DFT results

compound & case & method & remark & result \\
\hline
gaseous WF5(NEtMe) & name: (ethylmethylamido)pentafluorotungsten & binary-encounter-Bethe (BEB) theory on Hartree-Fock orbitals with an ωB97M-V threshold & not checked against measurements; Hartree-Fock's electronic state may differ from DFT's & total ionization cross section at an incident electron energy of 12 eV 0.202 Å²; total ionization cross section at an incident electron energy of 15 eV 0.568 Å²; total ionization cross section at an incident electron energy of 20 eV 2.54 Å²; total ionization cross section at an incident electron energy of 30 eV 7.88 Å²; total ionization cross section at an incident electron energy of 50 eV 13.6 Å²; total ionization cross section at an incident electron energy of 70 eV 15.8 Å² \\
gas-phase reaction SnMe3(SiMe3) → SnMe3 + SiMe3 & - & a collision-limit estimate on ωB97M(2)//PBE0-D3(BJ) & not checked against measurements & upper-bound log10 k(p→∞) at 200 °C, with k in s⁻¹ -13.1; upper-bound log10 k(p→∞) at 300 °C, with k in s⁻¹ -7.5; upper-bound log10 k(p→∞) at 400 °C, with k in s⁻¹ -3.6 \\
free pair of neutral cesium and lanthanum atoms & lowest electronic state found, classical scattering by the repulsive part of the potential, La striking Cs at rest, by laboratory energy & scalar-relativistic r²SCAN & not checked against measurements & nuclear stopping power per unit atomic number density at 205 eV 700 eV Å²; nuclear stopping power per unit atomic number density at 614 eV 1260 eV Å²; nuclear stopping power per unit atomic number density at 2045 eV 2230 eV Å²; nuclear stopping power per unit atomic number density at 6135 eV 3530 eV Å² \\
gaseous Ir(OH) & name: hydroxoiridium & r²SCAN-D4//ωB97X-D3(BJ) & not checked against measurements & adiabatic ionization energy 8.73 eV \\
bare monoclinic HfO2(-111) & N atom (bonded to 2 C and Hf; one of 2 alike) of intact adsorbed Hf(NEtMe)4, coverage 0.76 per nm² & r²SCAN ΔSCF on r²SCAN+rVV10 geometries & not checked against measurements & N 1s core-level shift relative to N bonded to 2 C and one Hf in gas-phase Hf(NEtMe)4 -0.53 eV; ΔBE_initial-state(N 1s) vs. N bonded to 2 C and Hf in Hf(NEtMe)4(g) 0.38 eV; contribution of final-state effects to the N 1s XPS shift relative to nitrogen bonded to 2 C and Hf in gaseous tetrakis(ethylmethylamido)hafnium -0.91 eV \\
c-diindium trioxide & F at an interstitial site next to H at an interstitial site, charge 0, C1 symmetry & r²SCAN & - & hydrogen–oxygen bond distance in the defect center 0.979 Å; d(H···O) from the defect H to the closest acceptor it faces 1.911 Å; mean separation of the defect's fluorine atom from 2 neighbouring indium atoms 2.146 Å; net μ$_{spin}$ 0 μ_B \\
In-doped wurtzite Ga$_{0.75}$Sc$_{0.25}$N with In on 2.08% of cation sites & stress-free, one quasi-random Ga35Sc12InN48 cell, single domain & HSE & not checked against measurements & C$_{11}$ 304 GPa; C$_{12}$ 137 GPa; C$_{13}$ 117 GPa; C$_{33}$ 272 GPa; C$_{44}$ 83 GPa \\
clean MgO(100) surface & etch step *Mg + *OH + HCl(g) → *Mg-Cl + H2O(g) (HCl turning OH into H2O; once the site has reacted with 1 HCl), 1.41 nm² cell & r²SCAN+rVV10 & - & slab HOMO energy vs. vacuum before the reaction step -6.33 eV; vacuum-aligned LUMO level of the starting slab -2.18 eV; μ$_{⊥}$(TS) − μ$_{⊥}$(initial surface) per cell, positive toward the vacuum -0.41 e Å \\
otherwise H-covered Si(111) & band of the Si-P stretch of PH2 bonded to Si (mixed with the motion of the slab's own bonds; one mode per cell) at the reacting site after the step PH3(g) → PH2* + H* (at two neighbouring top atoms (bare Si and bare Si)), 1.2 nm² cell & rev-vdW-DF2 & the product may have lower forms & average bond length for the stretching mode 2.289 Å \\
SiClN(CH$_{3}$)$_{2}$* dissociation into SiN(CH$_{3}$)$_{2}$* and Cl* on the Si-terminated C49-TiSi$_{2}$(021) surface (a < c < b) & - & RPBE//rev-vdW-DF2 & not checked against measurements & ΔE$_{r}$ (each adsorbed species calculated separately) -0.55 eV \\
gaseous SnCl2(py) & py: pyridine & PBE0-D3(BJ) & - & d_Sn-Cl (central atom-ligand bond) 2.413 Å; d_Sn-N (central atom-ligand bond) 2.356 Å; partial charge on the central Sn from IAO population analysis 0.69 e; q$_{Bader}$(Sn), central atom 1.20 e \\
perovskite SrTiO$_{3}$:Ga,F (1 Ga_Ti + 1 F_O per 4 f.u.) & lowest arrangement found, stress-free, space group Pm, pseudocubic axes a ≤ b ≤ c & GGA-PBEsol & not checked against measurements & cell length a 3.863 Å; unit-cell dimension b 3.889 Å; lattice constant c 3.939 Å; formula unit volume V$_{fu}$ 59.17 Å3; mean bridging-anion bond angle between neighbouring octahedra 169.5 degrees \\